Relaxed structures from a DFT study of Si on C's site at the C core of the Lomer edge dislocation in SiC (F-43m)

They can include metastable forms and reference structures, such as a clean host or a free molecule. Learned potentials proposed many of the starting structures, and made any amorphous part.

The defect in the dipole's cell (C279Si281, charge +1, net moment 1 μB), relaxed in r2SCAN:
560
Lattice="15.3561 -15.482 -1.5404 15.3562 15.482 1.5401 0 0 12.3218" pbc="T T T"
Si 15.325 -13.82 0.001
C 13.924 -12.652 0
C 16.973 -12.725 0
Si 15.752 -9.394 0
Si 18.829 -9.443 0
Si 12.747 -9.308 0.002
Si 9.731 -9.198 0.002
C 20.432 -8.354 0
C 14.283 -8.259 0.001
C 17.316 -8.304 0
C 8.186 -8.195 0.001
C 11.274 -8.205 0.001
Si 6.648 -5.16 0
Si 9.725 -5.16 0
Si 12.734 -5.07 0
Si 15.729 -4.988 0
Si 18.815 -4.951 0
Si 21.961 -4.886 0
Si 25.131 -4.895 0
C 8.186 -4.177 0
C 5.178 -4.059 0
C 11.195 -4.059 0
C 14.162 -3.906 0
C 17.211 -3.86 0
C 20.334 -3.792 0
C 26.767 -3.816 0
C 23.548 -3.703 0
Si 7.037 -1.04 0
Si 9.334 -1.04 0
Si 4.183 -0.678 0
Si 12.187 -0.678 0
Si 1.142 -0.586 0
Si 15.223 -0.583 0
Si 25.752 -0.6 -0.001
Si 18.288 -0.518 0
Si 28.779 -0.526 0
Si 21.384 -0.38 0
C 15.068 -14.907 1.54
Si 14.083 -11.56 1.542
Si 17.128 -11.631 1.541
C 18.761 -10.561 1.541
C 15.669 -10.488 1.541
Si 8.186 -7.178 1.54
Si 11.274 -7.181 1.541
Si 14.291 -7.19 1.541
Si 17.325 -7.192 1.541
Si 20.433 -7.206 1.541
Si 23.543 -7.213 1.541
C 6.639 -6.176 1.54
C 9.734 -6.176 1.54
C 12.779 -6.116 1.541
C 15.789 -6.079 1.541
C 18.866 -6.075 1.541
C 21.988 -6.038 1.541
Si 8.186 -3.174 1.54
Si 5.251 -3.016 1.54
Si 11.122 -3.016 1.54
Si 14.035 -2.821 1.541
Si 17.085 -2.761 1.542
Si 20.239 -2.674 1.544
Si 23.55 -2.56 1.54
C 6.771 -2.049 1.541
C 9.602 -2.049 1.541
C 3.931 -1.759 1.54
C 12.441 -1.758 1.54
C 15.456 -1.67 1.54
C 18.542 -1.612 1.541
C 28.545 -1.622 1.543
C 21.744 -1.472 1.537
Si 6.236 1.434 1.541
Si 10.136 1.434 1.541
Si 3.053 1.597 1.541
Si 13.318 1.597 1.541
Si 16.4 1.664 1.541
Si 19.408 1.764 1.542
Si 27.664 1.758 1.545
C 8.184 2.407 1.541
C 4.78 2.654 1.541
C 11.59 2.654 1.541
C 14.753 2.757 1.541
C 17.799 2.834 1.542
Si 6.621 5.943 1.541
Si 9.752 5.941 1.541
Si 12.902 6.034 1.541
Si 15.981 6.082 1.541
Si 18.987 6.167 1.542
Si 21.996 6.283 1.542
C 8.187 7.108 1.541
C 11.299 7.123 1.54
C 14.418 7.171 1.541
C 17.451 7.217 1.541
C 20.456 7.277 1.54
Si 18.997 10.41 1.54
Si 12.926 10.512 1.54
Si 16.006 10.487 1.54
C 14.524 11.614 1.54
C 17.569 11.574 1.54
C 12.698 -10.354 1.55
Si 26.876 -2.729 1.569
C 25.38 -1.568 1.588
Si 22.22 2.121 1.563
C 20.673 3.064 1.552
C 26.437 3.094 1.566
C 23.522 3.354 1.556
Si 24.881 2.213 1.701
Si 15.317 -13.821 3.081
C 13.917 -12.652 3.08
C 16.968 -12.726 3.081
Si 15.752 -9.394 3.081
Si 18.829 -9.443 3.081
Si 12.749 -9.303 3.087
Si 9.731 -9.192 3.085
C 20.432 -8.354 3.081
C 14.285 -8.255 3.084
C 17.316 -8.303 3.081
C 8.186 -8.19 3.083
C 11.275 -8.201 3.083
Si 6.648 -5.159 3.08
Si 9.725 -5.159 3.08
Si 12.735 -5.068 3.081
Si 15.731 -4.987 3.081
Si 18.816 -4.951 3.082
Si 21.962 -4.886 3.082
Si 25.128 -4.895 3.084
C 8.186 -4.176 3.081
C 5.177 -4.058 3.081
C 11.196 -4.058 3.081
C 14.163 -3.905 3.081
C 17.213 -3.86 3.082
C 20.335 -3.793 3.082
C 26.769 -3.829 3.1
C 23.544 -3.7 3.083
Si 7.037 -1.04 3.081
Si 9.336 -1.04 3.081
Si 4.178 -0.678 3.081
Si 12.194 -0.678 3.081
Si 1.129 -0.585 3.081
Si 15.244 -0.583 3.081
Si 18.346 -0.515 3.08
Si 28.741 -0.521 3.081
Si 21.534 -0.366 3.08
Si 25.561 -0.383 3.084
C 5.896 0.376 3.081
C 10.476 0.376 3.081
C 2.799 0.514 3.081
C 13.573 0.515 3.08
C 16.66 0.577 3.08
C 19.757 0.676 3.079
C 27.326 0.671 3.079
C 24.34 1.044 3.119
C 22.735 1.064 3.083
Si 8.185 3.575 3.081
Si 4.908 3.76 3.081
Si 11.465 3.758 3.081
Si 14.602 3.849 3.082
Si 17.647 3.92 3.083
Si 20.591 4.115 3.088
Si 26.506 4.139 3.103
Si 23.531 4.324 3.098
C 6.595 4.782 3.081
C 9.776 4.78 3.081
C 12.968 4.918 3.081
C 16.062 4.991 3.082
C 19.042 5.115 3.085
C 21.998 5.284 3.089
C 25.077 5.279 3.086
Si 11.3 8.268 3.082
Si 14.411 8.279 3.082
Si 17.443 8.285 3.081
Si 20.455 8.299 3.081
C 9.746 9.439 3.082
C 12.871 9.394 3.083
C 15.945 9.396 3.081
C 18.951 9.364 3.081
Si 14.651 12.713 3.082
Si 17.696 12.658 3.081
C 16.273 13.81 3.081
C 15.066 -14.907 4.621
Si 14.079 -11.561 4.621
Si 17.125 -11.632 4.621
C 18.76 -10.562 4.621
C 15.666 -10.489 4.621
C 12.684 -10.367 4.621
Si 8.186 -7.174 4.621
Si 11.275 -7.177 4.621
Si 14.293 -7.186 4.621
Si 17.326 -7.191 4.621
Si 20.434 -7.206 4.621
Si 23.542 -7.214 4.622
C 6.638 -6.173 4.621
C 9.734 -6.173 4.621
C 12.781 -6.114 4.621
C 15.792 -6.077 4.622
C 18.867 -6.075 4.622
C 21.988 -6.038 4.622
Si 8.186 -3.174 4.621
Si 5.25 -3.016 4.621
Si 11.123 -3.015 4.621
Si 14.039 -2.82 4.621
Si 17.093 -2.757 4.621
Si 20.251 -2.668 4.621
Si 26.842 -2.682 4.624
Si 23.543 -2.544 4.62
C 6.77 -2.049 4.621
C 9.602 -2.049 4.621
C 3.929 -1.759 4.621
C 12.444 -1.758 4.621
C 15.463 -1.669 4.621
C 18.558 -1.61 4.621
C 28.53 -1.615 4.621
C 21.77 -1.478 4.619
C 25.324 -1.488 4.622
Si 6.234 1.434 4.621
Si 10.139 1.433 4.621
Si 3.049 1.597 4.621
Si 13.325 1.596 4.621
Si 16.414 1.661 4.621
Si 19.433 1.759 4.621
Si 27.656 1.759 4.622
Si 22.251 2.099 4.624
Si 24.837 2.107 4.647
C 8.185 2.407 4.621
C 4.778 2.654 4.621
C 11.594 2.653 4.621
C 14.761 2.755 4.621
C 17.814 2.829 4.621
C 20.698 3.051 4.622
C 26.392 3.054 4.624
C 23.543 3.331 4.623
Si 6.621 5.942 4.621
Si 9.752 5.94 4.621
Si 12.903 6.034 4.622
Si 15.982 6.082 4.622
Si 18.987 6.169 4.624
Si 21.994 6.29 4.627
C 8.187 7.108 4.621
C 11.299 7.123 4.622
C 14.418 7.171 4.622
C 17.45 7.219 4.623
C 20.453 7.282 4.624
Si 18.996 10.412 4.621
Si 12.926 10.508 4.631
Si 16.004 10.488 4.622
C 14.521 11.614 4.623
C 17.567 11.575 4.621
Si 15.317 -13.821 6.161
C 13.917 -12.652 6.161
C 16.969 -12.725 6.161
Si 15.752 -9.394 6.16
Si 18.829 -9.443 6.161
Si 12.749 -9.303 6.155
Si 9.731 -9.192 6.158
C 20.432 -8.354 6.161
C 14.285 -8.256 6.158
C 17.316 -8.304 6.161
C 8.186 -8.19 6.16
C 11.275 -8.201 6.16
Si 6.647 -5.159 6.162
Si 9.725 -5.158 6.162
Si 12.736 -5.068 6.162
Si 15.733 -4.985 6.162
Si 18.819 -4.948 6.161
Si 21.964 -4.883 6.161
Si 25.123 -4.888 6.161
C 8.186 -4.176 6.162
C 5.176 -4.058 6.162
C 11.197 -4.058 6.162
C 14.165 -3.904 6.162
C 17.216 -3.857 6.161
C 20.339 -3.79 6.161
C 26.752 -3.801 6.161
C 23.545 -3.695 6.161
Si 7.037 -1.039 6.161
Si 9.336 -1.04 6.161
Si 4.177 -0.678 6.161
Si 12.196 -0.677 6.161
Si 1.127 -0.584 6.161
Si 15.248 -0.583 6.161
Si 18.352 -0.515 6.161
Si 28.737 -0.519 6.161
Si 21.543 -0.368 6.161
Si 25.547 -0.376 6.161
C 5.895 0.376 6.161
C 10.477 0.376 6.161
C 2.797 0.514 6.161
C 13.576 0.514 6.161
C 16.664 0.576 6.161
C 19.763 0.674 6.161
C 27.325 0.672 6.161
C 22.734 1.062 6.161
C 24.348 1.052 6.161
Si 8.185 3.574 6.161
Si 4.907 3.759 6.161
Si 11.466 3.757 6.161
Si 14.606 3.847 6.161
Si 17.655 3.917 6.161
Si 20.604 4.107 6.161
Si 26.487 4.115 6.161
Si 23.542 4.306 6.161
C 6.595 4.781 6.161
C 9.777 4.779 6.161
C 12.971 4.916 6.161
C 16.067 4.988 6.161
C 19.051 5.109 6.161
C 22.009 5.276 6.161
C 25.077 5.276 6.161
Si 11.298 8.268 6.163
Si 14.411 8.278 6.164
Si 17.442 8.287 6.162
Si 20.453 8.304 6.162
C 9.743 9.438 6.163
C 12.871 9.391 6.167
C 15.943 9.397 6.162
C 18.949 9.367 6.162
Si 14.64 12.718 6.161
Si 17.691 12.66 6.161
C 16.267 13.811 6.161
C 15.068 -14.907 7.702
Si 14.084 -11.56 7.7
Si 17.128 -11.632 7.701
C 18.761 -10.561 7.701
C 15.669 -10.488 7.701
C 12.698 -10.354 7.692
Si 8.186 -7.178 7.702
Si 11.275 -7.181 7.701
Si 14.291 -7.19 7.701
Si 17.326 -7.192 7.701
Si 20.434 -7.206 7.701
Si 23.542 -7.214 7.7
C 6.639 -6.176 7.702
C 9.734 -6.176 7.702
C 12.78 -6.116 7.701
C 15.79 -6.079 7.701
C 18.867 -6.075 7.701
C 21.988 -6.038 7.7
Si 8.186 -3.173 7.702
Si 5.25 -3.016 7.702
Si 11.123 -3.015 7.702
Si 14.039 -2.82 7.702
Si 17.093 -2.757 7.701
Si 20.251 -2.668 7.701
Si 26.843 -2.682 7.698
Si 23.543 -2.544 7.701
C 6.77 -2.048 7.702
C 9.602 -2.049 7.702
C 3.929 -1.758 7.702
C 12.444 -1.758 7.702
C 15.463 -1.669 7.702
C 18.558 -1.61 7.702
C 28.531 -1.615 7.701
C 21.77 -1.478 7.703
C 25.324 -1.488 7.699
Si 6.234 1.434 7.701
Si 10.139 1.433 7.701
Si 3.049 1.597 7.701
Si 13.325 1.596 7.701
Si 16.414 1.661 7.701
Si 19.433 1.759 7.701
Si 27.656 1.759 7.699
Si 22.251 2.099 7.698
Si 24.837 2.107 7.675
C 8.185 2.407 7.701
C 4.779 2.654 7.701
C 11.594 2.653 7.701
C 14.761 2.755 7.701
C 17.814 2.829 7.701
C 20.698 3.051 7.7
C 26.392 3.054 7.698
C 23.544 3.331 7.699
Si 6.621 5.942 7.701
Si 9.751 5.939 7.701
Si 12.903 6.033 7.701
Si 15.983 6.08 7.7
Si 18.987 6.168 7.699
Si 21.994 6.29 7.696
C 8.186 7.106 7.701
C 11.299 7.121 7.701
C 14.42 7.167 7.701
C 17.451 7.218 7.7
C 20.454 7.282 7.699
Si 18.994 10.412 7.702
Si 12.917 10.521 7.701
Si 16.001 10.49 7.701
C 14.517 11.618 7.701
C 17.565 11.576 7.702
Si 15.325 -13.82 9.241
C 13.924 -12.652 9.242
C 16.973 -12.725 9.241
Si 15.752 -9.394 9.241
Si 18.829 -9.443 9.241
Si 12.747 -9.308 9.24
Si 9.731 -9.198 9.24
C 20.432 -8.354 9.241
C 14.283 -8.259 9.241
C 17.316 -8.304 9.241
C 8.186 -8.195 9.241
C 11.274 -8.205 9.241
Si 6.648 -5.16 9.242
Si 9.725 -5.16 9.242
Si 12.734 -5.069 9.242
Si 15.73 -4.988 9.241
Si 18.816 -4.951 9.24
Si 21.962 -4.886 9.24
Si 25.128 -4.896 9.237
C 8.186 -4.177 9.242
C 5.178 -4.059 9.242
C 11.196 -4.059 9.242
C 14.163 -3.906 9.241
C 17.212 -3.86 9.24
C 20.335 -3.793 9.24
C 26.77 -3.829 9.221
C 23.544 -3.7 9.239
Si 7.037 -1.039 9.242
Si 9.336 -1.04 9.242
Si 4.178 -0.678 9.242
Si 12.194 -0.677 9.242
Si 1.129 -0.584 9.241
Si 15.244 -0.583 9.242
Si 18.346 -0.515 9.242
Si 28.741 -0.521 9.241
Si 21.534 -0.366 9.243
Si 25.562 -0.383 9.238
C 5.896 0.377 9.242
C 10.476 0.376 9.242
C 2.799 0.514 9.242
C 13.573 0.515 9.242
C 16.66 0.577 9.242
C 19.757 0.676 9.243
C 27.326 0.671 9.242
C 24.34 1.043 9.204
C 22.735 1.064 9.24
Si 8.185 3.574 9.241
Si 4.908 3.76 9.242
Si 11.464 3.758 9.241
Si 14.603 3.848 9.241
Si 17.648 3.92 9.24
Si 20.591 4.115 9.234
Si 26.506 4.139 9.219
Si 23.531 4.324 9.225
C 6.595 4.781 9.242
C 9.776 4.779 9.242
C 12.968 4.917 9.241
C 16.063 4.99 9.241
C 19.042 5.115 9.237
C 21.998 5.284 9.234
C 25.077 5.279 9.237
Si 11.298 8.268 9.239
Si 14.411 8.278 9.238
Si 17.443 8.285 9.24
Si 20.455 8.3 9.241
C 9.743 9.438 9.239
C 12.871 9.39 9.235
C 15.944 9.396 9.24
C 18.951 9.364 9.241
Si 14.64 12.718 9.241
Si 17.691 12.66 9.242
C 16.267 13.811 9.242
Si 24.881 2.213 10.621
C 25.38 -1.57 10.733
C 15.086 -14.907 10.782
Si 14.083 -11.561 10.782
Si 17.128 -11.631 10.782
C 18.761 -10.561 10.782
C 15.669 -10.488 10.782
C 12.69 -10.364 10.782
Si 8.186 -7.18 10.782
Si 11.274 -7.182 10.782
Si 14.291 -7.191 10.782
Si 17.325 -7.192 10.782
Si 20.433 -7.206 10.782
Si 23.543 -7.213 10.781
C 6.639 -6.177 10.782
C 9.734 -6.177 10.782
C 12.779 -6.117 10.782
C 15.789 -6.08 10.782
C 18.866 -6.075 10.781
C 21.988 -6.038 10.781
Si 8.186 -3.174 10.782
Si 5.251 -3.017 10.782
Si 11.122 -3.016 10.782
Si 14.035 -2.822 10.781
Si 17.084 -2.761 10.78
Si 20.239 -2.674 10.779
Si 26.876 -2.73 10.753
Si 23.55 -2.56 10.781
C 6.771 -2.049 10.782
C 9.601 -2.049 10.782
C 3.931 -1.759 10.782
C 12.441 -1.758 10.782
C 15.456 -1.67 10.782
C 18.542 -1.612 10.782
C 28.545 -1.622 10.779
C 21.744 -1.472 10.785
Si 6.236 1.434 10.782
Si 10.136 1.434 10.782
Si 3.053 1.597 10.782
Si 13.318 1.597 10.782
Si 16.4 1.664 10.781
Si 19.408 1.764 10.781
Si 27.664 1.758 10.777
Si 22.22 2.12 10.759
C 8.184 2.407 10.782
C 4.78 2.654 10.782
C 11.59 2.654 10.782
C 14.753 2.757 10.781
C 17.799 2.834 10.781
C 20.673 3.064 10.77
C 26.437 3.094 10.756
C 23.522 3.354 10.766
Si 6.621 5.942 10.782
Si 9.751 5.94 10.781
Si 12.902 6.034 10.781
Si 15.981 6.082 10.781
Si 18.987 6.166 10.781
Si 21.996 6.283 10.781
C 8.187 7.108 10.782
C 11.299 7.123 10.781
C 14.418 7.171 10.781
C 17.451 7.217 10.781
C 20.456 7.277 10.782
Si 18.996 10.41 10.782
Si 12.927 10.508 10.772
Si 16.005 10.488 10.78
C 14.522 11.614 10.779
C 17.568 11.574 10.781
C 5.898 0.377 12.322
C 10.471 0.376 12.322
C 2.805 0.514 12.322
C 13.561 0.515 12.322
C 16.628 0.579 12.322
C 19.666 0.672 12.322
C 27.371 0.662 12.321
Si 24.225 0.901 12.322
C 22.433 1.098 12.322
Si 8.185 3.575 12.322
Si 4.908 3.76 12.322
Si 11.463 3.758 12.322
Si 14.601 3.849 12.322
Si 17.646 3.921 12.322
Si 20.594 4.11 12.322
Si 26.493 4.124 12.322
Si 23.541 4.308 12.322
C 6.595 4.782 12.322
C 9.776 4.78 12.322
C 12.967 4.918 12.322
C 16.061 4.992 12.322
C 19.044 5.112 12.322
C 22.006 5.272 12.322
C 25.077 5.273 12.322
Si 11.3 8.268 12.321
Si 14.411 8.279 12.321
Si 17.443 8.285 12.322
Si 20.455 8.298 12.322
C 9.746 9.439 12.321
C 12.871 9.394 12.319
C 15.945 9.396 12.321
C 18.952 9.364 12.322
Si 14.651 12.713 12.32
Si 17.696 12.658 12.321
C 16.274 13.81 12.322
